Simulation summary

wurtzite GaN (P63mc), interstitial N, charge +2, spin 1/2, about C1 symmetry, nucleus: Ga with 4 N at 1.91 to 1.96 Å, 4.64 Å from the atom with the most spin; PBEsol on HSE06 geometries; CQ(⁶⁹Ga) -11.5 MHz; N↑ − N↓ in the atom's Voronoi cell 0.004 electrons